Computed values

monoclinic ZrGe3O8 (P2/c), ordered P2/c structure with 50% unlike-atom pairs; DFT-PBE (remark: doubtful: it includes the strain energy of another functional's geometry); energy of formation -2.0 eV per atom
Sn3S2Se (Immm); DFT-PBEsol; energy of formation -0.5 eV per atom
TaWSe2S2, two-dimensional crystal; r²SCAN+rVV10 (remark: doubtful: it includes the strain energy of another functional's geometry); energy of formation -0.9 eV per atom
tetragonal Ba2SnNbO6 (P4/mmm); SevenNet-l3i5 (machine-learned potential); energy of formation -2.5 eV per atom
W4IrNi (R-3m); DFT-PBEsol; energy of formation 0.7 eV per atom
SnO2 (P6322); DFT-PBEsol; energy of formation -1.3 eV per atom [experiment: SnO2 (rutile, P42/mnm): formation enthalpy -580 kJ/mol]
tetragonal ordered In0.5Ga0.5Te (I4/mcm); DFT-PBE (remark: doubtful: it includes the strain energy of another functional's geometry); energy of formation -0.4 eV per atom
TaWCN (Pmn21); DFT-PBE (remark: doubtful: it includes the strain energy of another functional's geometry); energy of formation -0.6 eV per atom
trigonal InAl3N3As (P3m1); PET-MAD-S 1.6 (machine-learned potential); energy of formation -0.7 eV per atom
Mg2CdZn3O6 (Cm); r²SCAN+D3(BJ) (remark: doubtful: it includes the strain energy of another functional's geometry); energy of formation -2.0 eV per atom
hexagonal TiWTe4 (P-6m2); rev-vdW-DF2; energy of formation -0.3 eV per atom
InAl3PAs3 (R3m); MACE-MPA-0 (machine-learned potential); energy of formation -0.4 eV per atom